DFT results

HSE06@PBE predicts that a Sb-for-Si substitution ($\mathrm{Sb_{Si}}$) in low cristobalite (SiO$_2$) (x_Sb = 25%) has a calculated largest energy gap near the Fermi level of 3.350 eV, a calculated energy of the lowest unoccupied state relative to the highest occupied state of 1.568 eV, a net μ$_{spin}$ per cell of 1 μB and a largest local magnetic moment (spin contribution) of 0.183 μB. Experimentally, undoped SiO2 (quartz, P3121) has a band gap of 9.0 eV (approximate).

DFT (r2SCAN) gives an O-for-N substitution ($\mathrm{O_{N}}$) (site 2 of 3) in N3 Nb3 P1 Ta1 (Pm) (sublattice concentration 1/12) a lattice parameter along the a axis of 5.306 Å, a b of 3.045 Å, a lattice parameter c of 6.008 Å, an average bond length at the dopant site (6 nearest neighbors) of 2.357 Å and a change in cell volume per atom of 0.192 %.

DFT (r2SCAN) gives a neutral vacancy on the Se sublattice ($\mathrm{V_{Se}}$) (6-fold site) in As1 Li1 Se2 (C2/m) (32 atoms per supercell, pure elements as reference) (remark: doubtful: it includes the strain energy of another functional's geometry) an E$_f$ of 0.88 eV.

DFT (PBE) gives the (100) face of Ge1 Si5 W3 (Fmm2) (9.1-Å-thick slab) a WF of 4.35 eV.

DFT (PBEsol) predicts that the (110) face of Fe1 Ti1 (Pm$\bar{3}$m) (8.2-Å-thick slab) has a specific surface energy of 2.85 J m⁻².

DFT (r2SCAN) gives a Pb-for-Sb substitution ($\mathrm{Pb_{Sb}}$) in pyrite-type AuSb$_2$ (sublattice concentration 1/16) a density of states within about 0.4 eV of the Fermi energy of 0.407 states/eV per atom.

hybrid DFT (HSE06) predicts that the (11$\bar{2}$0) face of ordered Sc$_{0.5}$In$_{0.5}$N (R$\bar{3}$m) (11.5-Å-thick slab) has a calculated smallest direct gap of 1.291 eV.

DFT (PBE) gives Ca1 Cd1 F4 (Pmmn) a bulk modulus of 86 GPa.

DFT (PBEsol) gives a Sc-for-Zr substitution ($\mathrm{Sc_{Zr}}$) in Mo2 Zr1 (I4$_1$/amd) (12.5% Sc doping, -0.8% biaxial strain in the (001) plane) a density of states within about 0.4 eV of the Fermi energy of 0.658 states/eV per atom.

DFT (PBEsol) predicts that the (0001) face of Ag3 Cd1 (P6$_3$/mmc) (9.6-Å-thick slab) (remark: doubtful) has a density of states within about 0.2 eV of the Fermi energy of 0.316 states/eV per atom.

DFT (PBE) predicts that the (001) surface of rutile VO2 (P42/mnm) (4.2 Å film) has a WF of 4.78 eV. As measured, VO2 (P21/c) has a work function of 4.81 eV.

MACE-MPA-0 (machine-learned potential) gives Ge2 Hf3 O16 Si2 Sn1 (Pmm2) a V/N of 10.7 Å3/atom.